{"compound": "BaIn₃ intermetallic", "space_group": "Cmcm", "method": "r2SCAN", "Ba 5d partial density of states at the Fermi level per eV per Ba atom": 0.48, "In 5s partial density of states at the Fermi level per eV per In atom": 0.066, "In 5p partial density of states at the Fermi level per eV per In atom": 0.25}
{"compound": "RbNaPuCl6", "space_group": "P-31c", "method": "r²SCAN+U", "main component Vzz of the EFG tensor at Rb [×10²¹ V/m²]": -1.04, "rubidium electric field gradient (EFG) asymmetry parameter": 0.26, "magnitude of the Rb quadrupole coupling constant [MHz]": 3.36, "frequency of the uppermost Rb NQR line [MHz]": 1.70, "main component Vzz of the EFG tensor at Na [×10²¹ V/m²]": 0.177, "sodium electric field gradient (EFG) asymmetry parameter": 0.50}
{"compound": "Sb1 Sc4 Se1 Te2", "space_group": "P2/m", "method": "r2SCAN", "absorptive part ε2 of the interband dielectric function averaged from 800 to 2500 nm": 15}
{"compound": "Nb3Ir4Ga", "space_group": "P4/mmm", "method": "r2SCAN", "interband contribution to ε2 at 0.5 eV": 46, "interband contribution to ε2 at 0.75 eV": 29, "interband contribution to ε2 at 1 eV": 18, "interband contribution to ε2 at 1.25 eV": 11, "interband contribution to ε2 at 1.5 eV": 12, "interband contribution to ε2 at 2 eV": 25}